Calculated properties

[HSE] monoclinic ZrO₂ (P2₁/c, #14), Tiᵢ, chemical potentials referenced to the elemental phases (remark: a lower state may be missing; a hybrid suits this metal reservoir poorly; not checked against measurements): E_f(q = 0, E_F = E_VBM) = 2.90 eV, E_f(q = -1, E_F = E_VBM) = 7.66 eV, E_f(q = -2, E_F = E_VBM) = 12.80 eV
[r²SCAN with HSE06 band edges] Si2ON2 (Cmc21), interstitial Ta, in the growth that favours it most, with chemical potentials relative to the elements of -0.77 eV for Ta (remark: a lower state may be missing; not checked against measurements): E_f(q = +1, E_F = E_VBM) = 4.01 eV, E_f(q = 0, E_F = E_VBM) = 7.49 eV, E_f(q = -1, E_F = E_VBM) = 11.99 eV, E_f(q = -2, E_F = E_VBM) = 17.57 eV
[r²SCAN with HSE06 band edges + a polaron self-interaction correction] wurtzite AlN (P63mc), Sr on Al's site, in the growth that favours it most, with chemical potentials relative to the elements of -0.75 eV for Sr and -2.23 eV for Al (remark: not converged with the cell's size; not checked against measurements): E_f(q = 0, E_F = E_VBM) = 4.46 eV
[r²SCAN with HSE06 band edges] wurtzite BeO, In_{Be}, under the most favourable growth conditions for the dopant, Δμ_In = -0.02 eV and Δμ_Be = -2.88 eV relative to the elemental phases (remark: not converged with the cell's size; an unsure finite-size correction; not checked against measurements): E_f(q = -3, E_F = E_VBM) = 31.07 eV, E_f(q = -4, E_F = E_VBM) = 41.26 eV
[r²SCAN with HSE06 band edges] cubic Y2O3 (Ia-3), interstitial Mg, in the growth that favours it most, with chemical potentials relative to the elements of 0 eV for Mg (remark: a lower state may be missing; not checked against measurements): E_f(q = +2, E_F = E_VBM) = -5.77 eV, E_f(q = 0, E_F = E_VBM) = 3.85 eV, E_form (E_F at midgap) = -0.12 eV
[r²SCAN with HSE06 band edges] cuprite Cu₂O, Ga_{Cu}, under the most favourable growth conditions for the dopant, Δμ_Ga = -2.9 eV and Δμ_Cu = 0 eV relative to the elemental phases (remark: not converged with the cell's size; not checked against measurements): E_f(q = +2, E_F = E_VBM) = 1.94 eV
[r²SCAN with HSE06 band edges] rutile TiO₂ (P4₂/mnm, #136), B_{Ti}, under the most favourable growth conditions for the dopant, Δμ_B = -4.7 eV and Δμ_Ti = -7.76 eV relative to the elemental phases (remark: not checked against measurements): E_f(q = +3, E_F = E_VBM) = -0.02 eV, E_f(q = +2, E_F = E_VBM) = 0.80 eV, E_f(q = +1, E_F = E_VBM) = 2.37 eV, E_f(q = -1, E_F = E_VBM) = 3.01 eV, E_form (E_F at midgap) = 1.32 eV
[r²SCAN with HSE06 band edges] c-BN, Moᵢ, at the chemical-potential limit giving the lowest formation energy, Δμ(Mo) = 0 eV (elemental reference) (remark: a lower state may be missing; not converged with the cell's size; not checked against measurements): E_f(q = +1, E_F = E_VBM) = 15.64 eV, E_f(q = 0, E_F = E_VBM) = 18.06 eV, E_f(q = -1, E_F = E_VBM) = 23.83 eV, E_f(q = -2, E_F = E_VBM) = 29.25 eV, E_form (E_F at midgap) = 18.06 eV
[HSE] 2H-WSe2 (P63/mmc), Ag on W's site, with the pure elements as reservoirs (remark: a hybrid suits this metal reservoir poorly; not checked against measurements): E_f(q = +1, E_F = E_VBM) = 5.62 eV, E_f(q = -2, E_F = E_VBM) = 7.64 eV
[r²SCAN with HSE06 band edges] α-Si₃N₄, Oᵢ, at the chemical-potential limit giving the lowest formation energy, Δμ(O) = -3.87 eV (elemental reference) (remark: a lower state may be missing; not checked against measurements): E_f(q = +1, E_F = E_VBM) = 4.44 eV, E_f(q = 0, E_F = E_VBM) = 5.47 eV, E_f(q = -1, E_F = E_VBM) = 8.17 eV, E_f(q = -2, E_F = E_VBM) = 10.77 eV, E_form (E_F at midgap) = 4.64 eV
[HSE] HfZrO₄ (P2₁, #4), As_{O}, ordered alloy, lattice site 2a, coordination shell Zr ×2, Hf ×1, O ×1 at avg. 2.21 Å, μ_i = μ_i(pure element) (remark: an unsure finite-size correction; not checked against measurements): E_f(q = +7, E_F = E_VBM) = -7.94 eV
[r²SCAN+rVV10 with HSE06 band edges] wurtzite CdS (P63mc), Cl on S's site, in the growth that favours it most, with chemical potentials relative to the elements of -2.14 eV for Cl and -1.57 eV for S (remark: not checked against measurements): E_f(q = +1, E_F = E_VBM) = -1.37 eV, E_form (E_F at midgap) = -0.25 eV
[r²SCAN with HSE06 band edges + a polaron self-interaction correction] 4H-SiC (P6₃mc, #186), Nb_{C}, at the 2a Wyckoff position, CN = 4 (Si), d_avg = 1.89 Å, growth conditions most favourable for incorporation, Δμ(Nb) = -1.08 eV, Δμ(C) = -0.33 eV, zero = pure element (remark: not converged with the cell's size; not checked against measurements): E_f(q = 0, E_F = E_VBM) = 9.71 eV
[r²SCAN with HSE06 band edges] zinc-blende GeSi (F-43m), Fe on Ge's site, in the growth that favours it most, with chemical potentials relative to the elements of -0.84 eV for Fe and 0 eV for Ge (remark: not checked against measurements): E_f(q = 0, E_F = E_VBM) = 3.21 eV, E_f(q = -1, E_F = E_VBM) = 3.79 eV, E_f(q = -2, E_F = E_VBM) = 4.77 eV, E_form (E_F at midgap) = 3.21 eV
[r²SCAN with HSE06 band edges] tetragonal perovskite BaTiO₃, Moᵢ, at the chemical-potential limit giving the lowest formation energy, Δμ(Mo) = 0 eV (elemental reference) (remark: the perfect host is probably unstable at 0 K; a lower state may be missing; an unsure finite-size correction; not checked against measurements): E_f(q = +6, E_F = E_VBM) = -7.71 eV
[r²SCAN with HSE06 band edges + a hydrogenic model with r²SCAN's band mass] ordered inverse spinel Zn₂SnO₄ (P4₁22, #91), Ge_{Zn}, at the 4a Wyckoff position, CN = 6 (O), d_avg = 2.13 Å, growth conditions most favourable for incorporation, Δμ(Ge) = -0.12 eV, Δμ(Zn) = -0.48 eV, zero = pure element (remark: a lower state may be missing; not checked against measurements): E_f(q = +1, E_F = E_VBM) = -1.89 eV, E_f(q = 0, E_F = E_VBM) = 1.35 eV
[r²SCAN with HSE06 band edges + a polaron self-interaction correction] tetragonal PbTiO3 (P4mm), H on O's site, on the 1b site with 1 Ti neighbours at a mean 1.76 Å, in the growth that favours it most, with chemical potentials relative to the elements of -0.71 eV for H and -2.69 eV for O (remark: not checked against measurements): E_f(q = 0, E_F = E_VBM) = 2.83 eV
[HSE] trigonal YOF, P_{F}, chemical potentials referenced to the elemental phases (remark: an unsure finite-size correction; not checked against measurements): E_f(q = +6, E_F = E_VBM) = -8.67 eV
[r²SCAN with HSE06 band edges] CuAu-ordered GaAlAs2 (P-4m2), B on Ga's site, an ordered alloy, in the growth that favours it most, with chemical potentials relative to the elements of -0.24 eV for B and -0.9 eV for Ga (remark: the defect may not keep this charge in a larger cell; not checked against measurements): E_f(q = -1, E_F = E_VBM) = 3.55 eV
[r²SCAN with HSE06 band edges] Al₇BN₈ (Cm, #8), Sb_{Al}, ordered alloy, 4-fold N-coordinated 4b site, mean host bond length 1.90 Å, optimal growth conditions for incorporation on this site, μ(Sb) = 0 eV and μ(Al) = -2.23 eV with respect to the elements (remark: the host itself is unstable; the chemical potentials are unsure; the defect may not keep this charge in a larger cell; an unsure finite-size correction; not checked against measurements): E_f(q = -4, E_F = E_VBM) = 24.05 eV
[r²SCAN with HSE06 band edges] HfO₂ (Pca2₁, #29), Kᵢ, at the chemical-potential limit giving the lowest formation energy, Δμ(K) = 0 eV (elemental reference) (remark: a lower state may be missing; not checked against measurements): E_f(q = +1, E_F = E_VBM) = 3.01 eV, E_form (E_F at midgap) = 6.05 eV
[HSE] cubic diamond (C), Pd_{C}, chemical potentials referenced to the elemental phases (remark: a hybrid suits this metal reservoir poorly; not checked against measurements): E_f(q = -2, E_F = E_VBM) = 20.58 eV
[r²SCAN with HSE06 band edges] GaAl₇N₈ (Cm, #8), Sb_{Al}, ordered alloy, 4-fold N-coordinated 4b site, mean host bond length 1.89 Å, optimal growth conditions for incorporation on this site, μ(Sb) = -0.2 eV and μ(Al) = -2.23 eV with respect to the elements (remark: an unsure finite-size correction; not checked against measurements): E_f(q = +2, E_F = E_VBM) = -0.98 eV, E_f(q = -4, E_F = E_VBM) = 26.17 eV, E_form (E_F at midgap) = 4.24 eV
[r²SCAN with HSE06 band edges] InAl₇N₈ (Cm, #8), P_{Al}, ordered alloy, 2a site coordinated by 4 N at an average distance of 1.91 Å, Δμ_P = -1.29 eV and Δμ_Al = -3.06 eV relative to the elemental phases (remark: not checked against measurements): E_f(q = +2, E_F = E_VBM) = -3.34 eV, E_f(q = 0, E_F = E_VBM) = 3.82 eV, E_form (E_F at midgap) = 1.19 eV
[r²SCAN with HSE06 band edges] ScAl₇N₈ (Cm, #8), W_{Al}, ordered alloy, substitution at a 2a site surrounded by 4 nitrogen atoms on average 1.91 Å away, grown to best favour this substitution, with tungsten and aluminum chemical potentials of 0 and -2.23 eV referenced to the pure elements (remark: the host itself is unstable; the chemical potentials are unsure; an unsure finite-size correction; not checked against measurements): E_f(q = +3, E_F = E_VBM) = -4.66 eV, E_f(q = -3, E_F = E_VBM) = 18.45 eV, E_f(q = -4, E_F = E_VBM) = 24.26 eV
[r²SCAN with HSE06 band edges] ferroelectric LiNbO₃, Znᵢ, at the chemical-potential limit giving the lowest formation energy, Δμ(Zn) = 0 eV (elemental reference) (remark: a lower state may be missing; the guest may have taken a host atom's site; not checked against measurements): E_f(q = +2, E_F = E_VBM) = -6.53 eV, E_form (E_F at midgap) = -1.50 eV
[r²SCAN+rVV10 with HSE06 band edges] tungstenite (WS₂) (P6₃/mmc, #194), Agᵢ, at the chemical-potential limit giving the lowest formation energy, Δμ(Ag) = 0 eV (elemental reference) (remark: a lower state may be missing; not checked against measurements): E_f(q = +1, E_F = E_VBM) = 1.34 eV, E_f(q = 0, E_F = E_VBM) = 2.82 eV, E_form (E_F at midgap) = 2.13 eV
[HSE] ceria (CeO₂) (Fm3̄m, #225), Fᵢ, chemical potentials referenced to the elemental phases (remark: a lower state may be missing; the guest may have taken a host atom's site; not checked against measurements): E_f(q = +3, E_F = E_VBM) = -4.88 eV, E_f(q = +1, E_F = E_VBM) = -2.50 eV
[r²SCAN+rVV10 with HSE06 band edges] In₄AsP₃ (P4̄3m, #215), Tiᵢ, ordered alloy, under the most favorable growth conditions for the defect, Δμ_Ti = -1.98 eV relative to the elemental phase (remark: a lower state may be missing; an unsure finite-size correction; not checked against measurements): E_f(q = +4, E_F = E_VBM) = 0.92 eV
[HSE] CaF₂ (Fm3̄m, #225), N_{F}, chemical potentials referenced to the elemental phases (remark: not checked against measurements): E_f(q = 0, E_F = E_VBM) = 8.88 eV, E_f(q = -1, E_F = E_VBM) = 14.62 eV, E_f(q = -2, E_F = E_VBM) = 21.87 eV
[HSE] α-quartz GeO2 (P3121), Ru on Ge's site, with the pure elements as reservoirs (remark: not converged with the cell's size; a hybrid suits this metal reservoir poorly; not checked against measurements): E_f(q = +3, E_F = E_VBM) = -0.18 eV
[r²SCAN with HSE06 band edges + a hydrogenic model with r²SCAN's band mass] diamond-cubic Ge (Fd-3m), interstitial Al, in the growth that favours it most, with chemical potentials relative to the elements of 0 eV for Al (remark: an unsure finite-size correction; a lower state may be missing; not checked against measurements): E_f(q = 0, E_F = E_VBM) = 3.47 eV